Calculated properties

Crystal  Space group  Functional  Remark  Zr$_{3}$Se$_{4}$–Hf$_{3}$Se$_{4}$ mixing energy (C2/m endmembers as reference) [meV atom⁻¹]
triclinic Hf$_{2}$ZrSe$_{4}$  P1, no. 1  TM  doubtful: it includes the strain energy of another functional's geometry  -5.723